With r2SCAN+rVV10 with HSE06 band edges, we obtain for BaTiSi3O9(0001) with an As2S3(010) overlayer a valence offset (film less substrate) of 2.73 eV and a conduction offset (film less substrate) of 0.35 eV.
With r²SCAN, we obtain for the 193Ir Mössbauer spectrum of YIr2Ga3 (Cmcm) a quadrupole splitting (Ir) of -2.45 mm/s, a field gradient Vzz (Ir) of -14.3 ×10²¹ V/m² and a field gradient's asymmetry (Ir) of 0.83.
Calculations on KTeF6 (R-3m) with r²SCAN yield a nearest neighbours (Te–F) of 1.96 Å and a nearest neighbours (K–F) of 2.86 Å.
With r²SCAN, we obtain for LiCm2OsO6 (P2_1/c) a field gradient Vzz (Os) of 3.32 ×10²¹ V/m² and a field gradient's asymmetry (Os) of 0.47.
Calculations on substitutional N on the O site in zircon-type ScVO4 (in the growth environment that most promotes this defect) with r2SCAN with HSE06 band edges (remark: further charges may be stable) yield a formation energy with Fermi level at valence band top (charge +3) of -1.60 eV and a formation energy with Fermi level at valence band top (charge +2) of 0.32 eV.
Calculations on the 193Ir Mössbauer spectrum of IrSbAs (P21/c) with r²SCAN yield a quadrupole splitting (Ir) of 3.10 mm/s, a field gradient Vzz (Ir) of 19.5 ×10²¹ V/m² and a field gradient's asymmetry (Ir) of 0.42.
With HSE06 + SOC, we obtain for CuInS2 (R3m) a undoped Seebeck coefficient with scattering by density of states (300 K) of -96 μV/K, a undoped Seebeck coefficient with scattering by density of states (600 K) of -83 μV/K and a undoped Seebeck coefficient with scattering by density of states (900 K) of -79 μV/K.
Calculations on LiLaGe2 (Pnma) with r2SCAN + SOC (remark: The undoped crystal's own electrons and holes change the coefficient by 10 μV/K or more up to 10²¹ per cm³ at 300 K, up to 10²¹ at 600 K and up to 10²¹ at 900 K, and the second set's often at heavier doping and lower temperature too. Those values, of which some even have their sign reversed, hang on the overlap, and on giving electrons and holes the same relaxation time. r2SCAN can close a real gap. HSE06 gives these bands no gap) yield a undoped Seebeck coefficient (c, 600 K) of 7 μV/K and a undoped Seebeck coefficient (c, 900 K) of -1 μV/K.
With r2SCAN with HSE06 band edges, we obtain for interstitial Zn in ZnO (P6_3mc) (in the growth environment that most promotes this defect) (remark: further charges may be stable) a formation energy with Fermi level at valence band top (charge +2) of -1.86 eV and a formation energy with Fermi level at valence band top (charge +1) of 0.45 eV.
Calculations on the 197Au Mössbauer spectrum of AuAs2 (C2/c) with r²SCAN yield a quadrupole splitting (Au) of 3.59 mm/s, a field gradient Vzz (Au) of 33.7 ×10²¹ V/m² and a field gradient's asymmetry (Au) of 0.15.
Calculations on V6PtAl5 (Immm) with r2SCAN + SOC yield a magnetic anisotropy constant of 1.00 MJ/m³ and a magnetic anisotropy energy of 0.18 meV per magnetic atom.
Calculations on SrCr2F6 (C2/m) with r2SCAN + SOC yield an orbital moments (spins along [1 0 −0.80], Cr) of -0.033 μB and an orbital moments (spins along [0.63 0 1], Cr) of -0.010 μB.